Crystal & Symmetry & Method & Remark & K/μ & Longitudinal wave velocity [km s⁻¹] & S-wave velocity V$_{S}$ [km s⁻¹] & Average acoustic velocity [km s⁻¹] & Debye temperature [K] & Minimum lattice thermal conductivity [W m-1 K-1] \\
\hline
Au$_{5}$Cu$_{2}$Zn & I4/mmm, tetragonal & r2SCAN & metallic, and in good metals electrons carry most of the heat & 6.27 & 3.43 & 1.24 & 1.41 & 168 & 0.52 \\